r²SCAN+rVV10 run on clean Mo(110) surface after uptake of 1.2 N atoms/nm², simulation cell with a 0.84 nm² cross-section parallel to the surface (remark: from a provisional projection) finished: initial mean ICOHP of intact Mo–Mo backbonds, surface Mo later bonded to 1 added N = -2.27 eV, ⟨ICOHP⟩ of intact Mo–Mo backbonds, after modification, surface Mo with 1 added N = -1.98 eV